Calculated properties

Q: What does PBEsol give for Ni (nickel) (#225) (in shear on (110) along [1-10], other stresses relaxed)?
A: The d_min(Ni–Ni) at peak stress (neighbor pairs of the unstrained lattice) is 2.38 Å and the largest separation of initially neighboring nickel atoms at the highest stress reached is 2.59 Å.

Q: What does r2SCAN give for NiSi (nickel monosilicide) (#62) (MnP-type structure, axes b < a < c, in shear on (010) along [001], other stresses relaxed)?
A: The d_min(Ni–Ni) at peak stress (neighbor pairs of the unstrained lattice) is 2.59 Å, the largest separation of initially neighboring nickel atoms at the highest stress reached is 2.99 Å, the d_min(Si–Si) at peak stress (neighbor pairs of the unstrained lattice) is 2.57 Å, the largest separation of initially neighboring silicon atoms at the highest stress reached is 2.83 Å, the shortest Ni–Si bond length at peak stress among bonds present in the unstrained crystal is 2.27 Å and the length of the longest original Ni–Si bond at the stress maximum is 2.43 Å.